Computed values

According to DFT-r2SCAN, the (110) face of CrTi2Te4 [C2/m] (3.6-Å-thick slab) has a magnetic moment of 0.86 μB per atom.